{"formula": "alpha-GaN", "case": "vacant Ga site paired with substitutional Si on the Ga site, net spin 1 μB at charge +1 and 2 μB at charge 0", "xc": "HISS", "remark": "the spin is unsure; may be a broken-symmetry spin state", "configuration-coordinate difference ΔQ between the q = +1 and q = 0 equilibrium geometries [amu^½ Å]": 1.84, "peak atomic displacement for the +1/0 charge-state pair [angstrom]": 0.13}
{"formula": "C replacing O, plus added H, near the interface of an amorphous HfO₂ layer on amorphous In₃GaZn₂O₈", "case": "0.5 Å into the amorphous In3GaZn2O8 from interface 1", "xc": "HSE06", "remark": "one site in one model; one charge is only metastable; the glass itself may hold the carrier; the passivant doesn't stay bonded at the defect; the defect moves or rebonds away from this site; includes a wider rearrangement of the stack; this method missed its lab check", "Et − Ev (+7/+5), a-In₃GaZn₂O₈ [eV]": 2.75, "Et − Ev (+7/+3), a-In₃GaZn₂O₈ [eV]": 2.42}
{"formula": "the reaction W(C6H6)2(g) + 6 O2(g) → W(s) + 12 CO(g) + 6 H2(g)", "xc": "RPBE//rev-vdW-DF2", "remark": "this method missed its lab check, putting depositions too far uphill", "ΔE_rxn (electronic) [eV]": -12.58, "ΔG at 200 °C with each gas at 1 bar [eV]": -22.09, "ΔG at 300 °C with each gas at 1 bar [eV]": -23.74, "ΔG at 400 °C with each gas at 1 bar [eV]": -25.40}
{"formula": "short-circuited Mo(110)/wurtzite Al₀.₆₇Sc₀.₃₃N(0001)/Mo(110) capacitor", "case": "8 cation planes thick, ordered alloy with zigzag chains of the rarer cation, bcc Mo strained to fit the film, single domain, with Si in place of all the outermost cations at its top interface, at the top electrode", "xc": "TASK on r²SCAN+rVV10 geometries", "remark": "the same calculation in r2SCAN+rVV10 missed its lab check; an interface reacted; includes any change in the interface's bonding", "ΔΦB for electrons (P away from electrode − P toward electrode) [eV]": -1.28}